| Crystal | Symmetry | Case | Functional | Remark | Result | experiment |
|---|---|---|---|---|---|---|
| TiZnGeO5 | Cc, monoclinic | treated as non-magnetic | r²SCAN | - | mass density 5.47 g cm⁻³; atomization energy per atom 5.34 eV per atom | - |
| UN | R-3m, rhombohedral | - | r²SCAN+rVV10 | - | bulk modulus 197 GPa | UN (Fm-3m): bulk modulus = 203 GPa |
| Ba7ZrB6O18 | R-3, rhombohedral | - | r²SCAN+rVV10 | - | ΔH_f -3.14 eV per atom | - |
| PdZn15Sr8O24 | Pmm2, orthorhombic | treated as non-magnetic | HSE | - | mass density 6.04 g cm⁻³ | - |
| PaInRa2O6(201) | P4/mmm, tetragonal | - | r²SCAN | - | surface energy γ 1.20 J/m^2 | - |
| SrNa2TeI2(001) | P4/nmm, tetragonal | - | r²SCAN+rVV10 | - | semilocal electron affinity χ = E_vac − E_C 2.38 eV; ionization energy (IE) calculated with a semilocal XC functional 4.81 eV | - |
| Bi3SbS6 | Pmc21, orthorhombic | - | r²SCAN+D4 | - | net magnetization 0.00 μB/atom | - |
| LiCuZn4Al2O8 | Pm | - | the study of doping limits (r²SCAN, against HSE06's band edges) | - | p-type doping limit above the VBM 0.86 eV; n-type dopability limit below the conduction-band minimum (CBM) 0.95 eV; min(n-type doping limit below CBM, p-type doping limit above VBM) 0.86 eV | - |
| GaCuGe2P4 | Pc, monoclinic | - | r²SCAN+rVV10 | - | net magnetization 0.00 μB/atom | - |
| Zr5CN4 | P63/mmc | (21-30) surface | r²SCAN | - | work function 2.77 eV | - |
| Sc2CF | I41/amd | - | GGA-PBEsol | - | G 91 GPa; modulus of elasticity in tension 219 GPa | - |
| AuPt4La | F-43m, cubic | - | r²SCAN | - | bulk modulus 176 GPa | - |
| BiBaTlTeO6 | F-43m, cubic | - | r²SCAN+rVV10 | - | net magnetization 0.00 μB/atom | - |
| Rb3LuH6 | P21/c | (101) surface | r²SCAN | about 1.0 eV more on a face of like energy | ionization energy (IE) calculated with a semilocal XC functional 4.16 eV; semilocal electron affinity χ = E_vac − E_C 0.68 eV | - |
| PdBa2Ge(001) | P21/m, monoclinic | - | GGA-PBEsol | - | work function 1.84 eV | - |
| kesterite SnZnCu2Se4 | I-4, tetragonal | - | r²SCAN | - | net magnetization 0.00 μB/atom | - |
| Mo3W3TaCuS14 | R3, rhombohedral | - | r²SCAN+rVV10 | - | mass density 6.39 g cm⁻³; E_compound − E_competing phases 5 meV per atom; atomization energy per atom 5.44 eV per atom | - |
| CdBa2Li2Te2SeF2(116) | Imm2, orthorhombic | - | r²SCAN | - | surface energy γ 0.44 J/m^2 | - |
| VNbO4(001) | Pbcn, orthorhombic | - | r²SCAN | - | E_vac − E_VBM 5.38 eV | - |
| Sn3Hg5La2(010) | Cmmm, orthorhombic | - | the study of adsorption in HSE06 (starting from r²SCAN's structures) | - | hybrid-DFT (HSE06) adsorption energy for *O 1.05 eV | - |
| Bi2Mn2Ba | P-3m1, trigonal | - | r²SCAN+rVV10 | - | ΔH_f -0.48 eV per atom | - |
| CsSc6Ta6Ge3C6Cl6 | P-62m | - | r²SCAN | - | ΔH_f -1.27 eV per atom | - |
| HfTiO4 | C2/c | (001) surface, on: cation | r²SCAN | - | E_ads(H2O) on a metal or metalloid ion -0.85 eV; E_ads(NH3) on a metal or metalloid ion -1.12 eV; cation-site adsorption energy of H2O relative to that of NH3 0.28 eV | - |
| SnIn8Hg2Se3S13 | R3m, rhombohedral | - | r²SCAN+rVV10 | - | ΔH_f -0.66 eV per atom | - |
| CuNbO4 | I41md | - | r²SCAN | - | G 83 GPa; modulus of elasticity in tension 219 GPa | - |
| SnRa3Si3Se | Cc, monoclinic | - | HSE | - | calculated E_g 1.26 eV | - |
| Al8Rh10CsTe2 | P4/mmm, tetragonal | - | r²SCAN | - | surface energy of the most stable facet and termination 0.24 J/m^2; work function Φ for the most stable facet and termination 0.98 eV | - |
| Ba4Sb2O | Pnma, orthorhombic | - | an optimally tuned hybrid (PBE-based, with a spin-orbit correction) | - | calculated optimally tuned hybrid-functional separation between the lowest direct gap and the fundamental gap 0.13 eV | - |
| Pb2VO4 | P42/mbc | - | HSE | - | calculated minimum direct band gap 2.49 eV | - |
| TcSnAg23Sb7O32 | C2, monoclinic | - | r²SCAN | - | net magnetization 0.02 μB/atom | - |
| VSn2La12NaO24 | R3, rhombohedral | - | r²SCAN | - | cell volume per atom 17.2 A^3/atom | - |
| Mn2Co2Al | I4/mmm | - | r²SCAN | - | calculated E_g 0.00 eV | - |